DFT results

At the PET-MAD-S 1.6 (machine-learned potential) level, monoclinic CaC<sub>2</sub>-III shows a ΔE (vs. R-3m phase) of -46.40 meV per atom. At the PBE+D3(BJ) level, GaS (Fm-3m) (remark: doubtful) shows a ΔE (vs. R-3m phase) of 199.0 meV per atom.